{"compound": "rhombohedral ZnCN2", "space_group": "R-3m, no. 166", "system": "neutral C_N center, 32-atom supercell", "method": "r²SCAN", "mean outward shift of the defect site's first shell of neighbours [Å]": 0.035, "largest shift of a host atom [Å]": 0.058}
{"compound": "tetragonal HfSc3Mg2", "space_group": "P4/mmm, no. 123", "system": "neutral V_Mg center, 24-atom supercell", "method": "r²SCAN", "mean outward shift of the defect site's first shell of neighbours [Å]": -0.009, "largest shift of a host atom [Å]": 0.047}
{"compound": "orthorhombic Zn5Rh5Sr2", "space_group": "Pmmm, no. 47", "system": "neutral V_Zn center (next to 4 Rh and 4 Zn), 24-atom supercell", "method": "r²SCAN", "mean outward shift of the defect site's first shell of neighbours [Å]": -0.005, "largest shift of a host atom [Å]": 0.082}
{"compound": "trigonal Sn2Al3CoLa3", "space_group": "P31m, no. 157", "system": "neutral V_Sn center, 27-atom supercell", "method": "r²SCAN", "mean outward shift of the defect site's first shell of neighbours [Å]": -0.034, "largest shift of a host atom [Å]": 0.122}